Compound	Case	Theory	Remark	Shortest adsorbate–surface Cl–O distance [Å]	d$_{min}$(H···Cl) for O-H···Cl hydrogen bonds donated by the surface [Å]	Largest-magnitude change in Cl-Cl bond length on adsorption (signed) [Å]
Cl$_2$ on GaN(0001) with 75% of top Ga sites capped by OH and 25% by H$_2$O	not dissociated, surface concentration 0.95E14 cm-2	r²SCAN+rVV10	the slab has an unscreened polarization field; the surface is metastable, as it has a lower form	2.31	2.29	0.083